Simulation summary

thermal ALD of Mo on Mo(111) from MoCp(CO)2(NO), then O3 (doses: 10 Pa for 2 s then 100 Pa for 10 s, with 5 s purges) was studied in a mean-field microkinetic model on optB88-vdW//rev-vdW-DF2 (worse than guessing on published processes) (remark: this model missed its lab check; the growth of metal is probably false, as such processes give oxides; the precursor already loosens a ligand as it lands; the model has no sink for the precursor's carbon, so any that stays limits growth; saturation is unsure, as dense layers rebuild the surface; self-limited growth, with solid MoO2 favoured), where its net Mo growth per cycle (300 °C) equals 5.6 atoms/nm².